antipolar orthorhombic (Pbca) ZrO2 doped with 6.25 cat.% Gd, charge-compensated by oxygen vacancies on 1.56% of the O sites, clamped to the polar phase's (111) plane at +2% biaxial strain, in its own lowest orientation, one quasi-random Zr30Gd2O63 cell / DFT (PBEsol) (remark: not checked against measurements) / shortest edge of the pseudocubic cell: 5.095 Å / middle edge of the pseudocubic cell: 5.142 Å / longest edge of the pseudocubic cell: 5.295 Å
monoclinic (P21/c) ZrO2 with N on 3.12% of the anion sites and F on 3.12% of the anion sites, stress-free, Zr32O60N2F2 cell / DFT-LDA (remark: not checked against measurements) / shortest edge of the pseudocubic cell: 5.104 Å / middle edge of the pseudocubic cell: 5.175 Å / longest edge of the pseudocubic cell: 5.258 Å